First-principles data

Formula	Symmetry	Functional	Remark	Highest phonon wavenumber at q = 0 (without LO–TO splitting) [cm⁻¹]
LaZnGa	Imm2	PET-OMat-S (machine-learned potential)	without LO-TO splitting	183
PbCd2ZnSe4	Pm	DFT-PBEsol	without LO-TO splitting	214